r2SCAN, with independent particles gives cubic SrVO3 a thin-film extinction coefficient (k) at λ = 193 nm of 0.77 and an index of refraction of the film at 193 nm of 1.78.

r2SCAN, with independent particles predicts that Sc3MgNi4 in R-3m has a thin-film extinction coefficient (k) at λ = 193 nm of 1.80, an index of refraction of the film at 193 nm of 1.03 and a thickness for OD 3 at 193 nm of 63 nm.

r2SCAN with the gap of HSE06, with independent particles predicts that SrLaGaO4 in P212121 has a thin-film extinction coefficient (k) at λ = 193 nm of 0.18 and an index of refraction of the film at 193 nm of 2.57.

r2SCAN with the gap of HSE06, with independent particles predicts that double perovskite NaLa2OsO6 has a thin-film extinction coefficient (k) at λ = 193 nm of 0.24 and an index of refraction of the film at 193 nm of 2.13.

r2SCAN, with independent particles predicts that FeCo4Ga in C2/m has a thin-film extinction coefficient (k) at λ = 193 nm of 1.70 and an index of refraction of the film at 193 nm of 1.85.

r2SCAN+rVV10, with independent particles gives La2UTc2 in P4/mbm a thin-film extinction coefficient (k) at λ = 193 nm of 2.44, an index of refraction of the film at 193 nm of 1.04 and a thickness for OD 3 at 193 nm of 46 nm.

r2SCAN, with independent particles gives BiZr2O2 in I4/mmm a thin-film extinction coefficient (k) at λ = 193 nm of 1.63, an index of refraction of the film at 193 nm of 1.49 and a thickness for OD 3 at 193 nm of 67 nm.

r2SCAN, with independent particles predicts that SrCo2B2 in I4/mmm has a thin-film extinction coefficient (k) at λ = 193 nm of 1.33, an index of refraction of the film at 193 nm of 1.78 and a thickness for OD 3 at 193 nm of 81 nm.